First-principles data

rVV10 run on C6H2F4 in P21/c, monoclinic, under an applied pressure of 4 GPa (remark: without LO-TO splitting) finished: highest zone-center phonon = 3209 cm-1
PET-OMat-S (machine-learned potential) run on Mg4Pt3Al in P4/mmm, tetragonal (remark: without LO-TO splitting) finished: highest zone-center phonon = 328 cm-1
DFT (PBEsol) run on RuPd3Pt2Si3 in Amm2, orthorhombic (remark: without LO-TO splitting) finished: highest zone-center phonon = 396 cm-1
PET-MAD-S 1.6 (machine-learned potential) run on Cu2ZrSe2Te in Imm2 (remark: without LO-TO splitting) finished: highest zone-center phonon = 271 cm-1
MACE-MPA-0 (machine-learned potential) run on ordered CoSe0.5S0.5 in P-3m1, trigonal (remark: without LO-TO splitting) finished: highest zone-center phonon = 238 cm-1
SevenNet-0 (machine-learned potential) run on TaRu7 in Fm-3m (remark: without LO-TO splitting) finished: highest zone-center phonon = 224 cm-1
CHGNet 0.3.0 (machine-learned potential) run on LuNi2TaO6 in R3, rhombohedral (remark: without LO-TO splitting) finished: highest zone-center phonon = 685 cm-1
MACE-MPA-0 (machine-learned potential) run on TiCoCu in I4mm, tetragonal (remark: without LO-TO splitting) finished: highest zone-center phonon = 270 cm-1
PET-OMat-S (machine-learned potential) run on In4NAsBi2 in P3m1, trigonal (remark: without LO-TO splitting) finished: highest zone-center phonon = 462 cm-1
MACE-MPA-0 (machine-learned potential) run on CsLuTe2 in P63/mmc, hexagonal (remark: without LO-TO splitting) finished: highest zone-center phonon = 134 cm-1
rev-vdW-DF2 run on GeGaSbSe in P3m1 (remark: without LO-TO splitting) finished: highest zone-center phonon = 277 cm-1
DFT (PBEsol) run on ordered Cd0.5Hg0.5S0.5Se0.5 in P3m1, trigonal, biaxially strained by -0.8% in the (0001) plane (remark: without LO-TO splitting) finished: highest zone-center phonon = 254 cm-1